* monoclinic As1 P1 Sr2 Zn1 in P21/m: r2SCAN+rVV10 electron effective mass along [010] 0.55 m0, me* (4° from a*) 0.57 m0, electron effective mass at 4° from the c axis 1.1 m0
* triclinic C16H12N2S in P-1: r2SCAN+rVV10 effective mass mn* for electrons 16° away from [1−1−1] 3.3 m0, effective mass mn* for electrons 14° away from [111] 5.4 m0, effective mass mn* for electrons 20° away from [01−1] 36 m0
* Cu2NpCl6 in P21/c: r2SCAN+rVV10 me* at 4° from a 9.7 m0, electron mass 4° off the ab-plane normal 50 m0
* trigonal Cr2 O8 Pd1 Sr1 in P-3: r²SCAN in-plane (ab) electron effective mass 3.3 m0, electron effective mass along c 36 m0
* monoclinic Cr1 H6 K1 Na2 in P21/c: r²SCAN electron effective mass along [010] 0.48 m0, electron effective mass me* along the a direction 0.89 m0, effective electron mass along c* 1.3 m0
* monoclinic Rb3 S3 Tl1 in C2/m: r2SCAN+rVV10 electron mass 22° off the ab-plane normal 0.32 m0, electron effective mass along [010] 0.38 m0, effective mass mn* for electrons 14° away from [10−1] 0.62 m0
* tetragonal O5 Re1 Y2 in I4/m: r²SCAN in-plane (ab) electron effective mass 1.9 m0, electron effective mass along c 0.62 m0
* Ba(AsF6)(BF4) in Pnma: r²SCAN electron effective mass along [010] 1.4 m0, electron effective mass along c 1.4 m0, electron effective mass me* along the a direction 1.4 m0